formula; space group; case; method; remark; result
InSiO3; P-31m, No. 162; -; SevenNet-l3i5 (machine-learned potential); -; formation energy from the elements -2.16 eV per atom
BeHg2Te3(100) slab; Cmc2_1, No. 36; thickness t = 6.5 Å; r²SCAN; -; computed bandgap energy 1.66 eV
MgPb3S2Se2; Pmm2, No. 25; neutral missing selenium atom (V(Se)) (site 1 of 2), 32-atom simulation cell, with respect to the elemental phases; SevenNet-0 (machine-learned potential); -; ΔEf 1.64 eV
In3GaSe3S; -; Zn substituting for Ga in a sheet, 1 in 4; r²SCAN; doubtful; IP 5.99 eV
CaIrGa3; I4mm; neutral Ga vacancy (5-fold site), 25-atom cell, from the pure elements; OFR2; doubtful: it includes the strain energy of another functional's geometry; ΔEf 1.63 eV
Sr2MgAu4Ge3; C222; In substituting for Ge (4-fold site), 1 in 9; GGA-PBEsol; -; substitutional energy -0.03 eV
MnIr2Co(100) slab; I-4m2, No. 119; thickness t = 3.6 Å; MACE-MPA-0 (machine-learned potential); -; specific surface energy 2.30 J m-2
Rb4PtAsP; C2/m, No. 12; -; r²SCAN; -; formation energy from the elements -0.48 eV per atom
Cu6InSn; P-6m2, No. 187; -; MACE-MPA-0 (machine-learned potential); without LO-TO splitting; ω_max(Γ) 196 cm⁻¹
CoPTe(100) slab; Pmn2_1, No. 31; thickness t = 3.6 Å; GGA-PBEsol; -; N(E) within ~0.2 eV of EF 0.839 states/eV per atom
ordered Mg0.5Zn0.5Te(110) slab; I-42d, No. 122; thickness t = 11.1 Å; r2SCAN+rVV10; -; specific surface energy 0.45 J m-2
W3RuIr2; P4/mmm; -; r2SCAN+SOC; doubtful: it includes the strain energy of another functional's geometry; formation energy from the elements -0.15 eV per atom
MgBeZn2Te4; Pm, No. 6; -; GGA-PBEsol; -; static dielectric constant 10.0
scheelite-type ZrGeO4; -; erbium at the zirconium position (Er(Zr)), 1 of 4 replaced; GGA-PBEsol; -; "lattice parameter a 4.891 Å; cell parameter along the c axis 10.60 Å; average nearest-neighbor distance at the 8-coordinate dopant site 2.266 Å; relative change in mean atomic volume 1.562 %"
Mg2ZrPt3; P-3m1, No. 164; indium at the magnesium position (In(Mg)) (site 3 of 3), 1 of 12 replaced; GGA-PBEsol; -; N(E) within ~0.4 eV of EF 0.486 states/eV per atom
K2Na2SSe; P4mm; neutral H interstitial, 24-atom cell; HSE; -; "computed widest band gap in the vicinity of the Fermi level 1.603 eV; computed energy separation between the highest filled and lowest empty states 1.603 eV; total magnetization of the cell 1 μ_B; maximum site-projected spin moment 0.363 μ_B"
Cu2Cr3AsS8; R-3m, No. 166; neutral arsenic-on-chromium antisite (As(Cr)), 28 atoms per supercell; GGA-PBEsol; -; "average outward displacement of the defect's nearest neighbors 0.082 Å; largest displacement of a host atom 0.105 Å"
In5Al2SiSb6; P1; far pair; SCAN+rVV10; doubtful: it includes the strain energy of another functional's geometry; pair interaction energy (negative = attractive) 0.099 eV
Y4SnTe4(010) slab; C2/m, No. 12; thickness t = 8.6 Å; r²SCAN; -; specific surface energy 0.79 J m-2
ScPd; Cmcm, No. 63; -; MS-PBEl; -; "N(E) within ~0.2 eV of EF 0.661 states/eV per atom; ⟨vF⟩ 4.444 10⁵ m/s"
RbAgS3; -; (001) film, about 10 Å thick (on the ordered crystal's own axes), with O for the outermost S; HSE; -; IP 4.59 eV
Ti6PdBi; Pm-3, No. 200; neutral missing bismuth atom (V(Bi)), 32-atom simulation cell, with respect to the elemental phases; HSE; doubtful: it includes the strain energy of another functional's geometry; ΔEf 3.84 eV
mu-phase Ta7Ni6(10-11) slab; -; thickness t = 12.5 Å; r²SCAN; -; "mean NN distance 2.521 Å; slab thickness d between the centres of the outermost atoms 11.79 Å; shortest nearest-neighbor distance 2.328 Å"
Ti4MoBi; C2/m, No. 12; antimony at the bismuth position (Sb(Bi)), 1 of 6 replaced; HSE; doubtful: it includes the strain energy of another functional's geometry; substitutional energy -0.99 eV